First-principles data

YPb2 in Cmcm, r2SCAN-optimized geometry with lattice parameters c < a < b
functional: r2SCAN + Boltzmann transport with a constant mean free path
remark: this method missed its lab check; a component's sign depends on the scattering that is assumed; the bands' parts of the mean Hall coefficient nearly cancel, so unequal scattering could change even its sign
weak-field ordinary Hall coefficient at 295 K with the magnetic field along the a axis: -0.327 ×10⁻¹⁰ m³/C
normal Hall coefficient at 295 K (low field along b, negative for n-type conduction): -0.865 ×10⁻¹⁰ m³/C
ordinary part of the weak-field Hall coefficient at 295 K for H//c (R_H < 0 if electron-like): 0.305 ×10⁻¹⁰ m³/C
ordinary Hall effect (OHE) coefficient averaged over orientations at 295 K (weak field, negative for electrons): -0.296 ×10⁻¹⁰ m³/C

cleavage of the MoF3–O bond in gas-phase MoOF3
functional: PBE0-D3(BJ)//ωB97X-D3(BJ)
remark: not checked against measurements
bond cleavage energy at 0 K: 5.79 eV

substitutional Si on the Ru sublattice at the Σ7 (321)/[-111] STGB in CsCl-type RuAl, X_Ru substitutional at the GB, distance to GB plane 1.2 Å, one X atom per 1.00 nm²
functional: r2SCAN meta-GGA
remark: not checked against measurements
energy of the segregated solute minus that of the solute on a substitutional site in bulk RuAl: -0.90 eV

aqueous cleavage of the B-N bond of B(NH2)(OH)-NHB(NH2)2 (a cluster model of boron nitride) by HF2⁻, with 3 extra explicit water molecules and 1 M etchant, via an associative route
functional: ωB97M-V/SMD//B3LYP-D4
remark: this method missed its lab check
effective activation Gibbs energy at 25 °C (maximum rise above the lowest preceding minimum, reactants included): 52.9 kJ mol⁻¹
log10 of the Eyring rate constant per bond (s⁻¹) at 25 °C and 1 M etchant: 3.5
log_10 of the per-bond second-order Eyring rate constant (M⁻¹ s⁻¹) at 25 °C in the dilute limit: 3.5

TiO2 in the anatase structure, (101) film biaxially strained by +2%, C2/m structure, indexed on the parent anatase cell, single domain, clamped at constant strain, 0 K
functional: DFT-LDA
remark: the same calculation in r2SCAN+rVV10 missed its lab check
cross-plane relative permittivity ε_r from the D–E chord between ±1 MV/cm: 42.2
induced OOP polarization at a bias field of 1 MV/cm: 3.65 μC/cm2
out-of-plane energy storage density at 1 MV/cm: 1.81 J/cm³

gas-phase reaction AlCl2(SH) → AlCl2 + SH
functional: a collision-limit estimate on CCSD(T)//PBE0-D3(BJ)
remark: not checked against measurements
log10 of the upper-bound first-order rate constant (s⁻¹) in the high-pressure limit at 200 °C: -25.3
log10 of the upper-bound first-order rate constant (s⁻¹) in the high-pressure limit at 300 °C: -17.9
log10 of the upper-bound first-order rate constant (s⁻¹) in the high-pressure limit at 400 °C: -12.6

amorphous SiO2 with 4.1 OH per nm², trimethylaluminium adsorbed, 1.45 nm² cell
functional: r2SCAN+rVV10
remark: one patch of a glass that a learned potential made; the slab has a lower form
adsorption-induced change in cell dipole moment, positive with the positive end outward: -0.41 e Å
zero-point energy correction to the adsorption energy: 0.07 eV
entropy of adsorption in the harmonic approximation at 250 °C and 1 bar: -191 J/(mol K)

aqueous-phase C10H8N2, singlet; ligand, in any protonation state: 2,2′-bipyridine
functional: B3LYP-D4/C-PCM with no outer waters
highest ν_harm: 3219 1/cm